Simulation summary

AM05 gives Ba3SrBi2S in Immm a heat of formation of -1.31 eV per atom.

r2SCAN+D3(BJ) predicts that Y2Sc4Sn3O2 in I4/mmm has a heat of formation of -1.77 eV per atom.

PET-OMat-S (machine-learned potential) predicts that Ba3RuN3 in P6_3/m has a heat of formation of -0.51 eV per atom.

HSE06 gives Ba2In2O5 in C2/m a heat of formation of -2.05 eV per atom.

HSE06 gives Ir8Pt in I4/mmm (remark: doubtful: it includes the strain energy of another functional's geometry) a heat of formation of 0.03 eV per atom.

HSE06 gives Ba3SnO in Imma a heat of formation of -1.50 eV per atom.

N12 predicts that chalcopyrite (CuFeS2) (remark: not the ground state; doubtful) has a heat of formation of -0.23 eV per atom. Measurements on it find a formation enthalpy of -190.4 kJ/mol (tetragonal, 298 K).

r2SCAN+rVV10 predicts that MgGe2I6 in C2/m has a heat of formation of -0.88 eV per atom.

PBEsol gives YMo4Cu3O12 in Im-3 a heat of formation of -1.73 eV per atom.

GAM predicts that CsRbCaCl4 in I4mm (remark: doubtful: it includes the strain energy of another functional's geometry) has a heat of formation of -2.13 eV per atom.

MACE-MPA-0+D3(BJ) (machine-learned potential) gives K2PtI2Br2 in Cmmm a heat of formation of -1.26 eV per atom.

r2SCAN+SOC predicts that Ca3Ga4Al2 in C2/m (remark: doubtful: it includes the strain energy of another functional's geometry) has a heat of formation of -0.50 eV per atom.